Calculated properties

## YGaIrO6 (P-31c)
r2SCAN meta-GGA results
energy of formation: -2.0 eV per atom